Calculated properties

Task: estimate the r2SCAN ΔSCF on HSE06 geometries result for an O atom (bonded to 2 Al at 1.80 to 1.93 Å and 1 In at 2.20 Å; 0.2 Å into the amorphous Al2O3 from the interface) in a stack of a-Al2O3/bixbyite In2O3(001) (remark: atoms' shifts narrowly missed their lab check; one small model of the interface; includes this model's interface dipole).
Answer: core-level O 1s binding-energy shift (relative to the mean line inside the bixbyite In2O3) 0.20 eV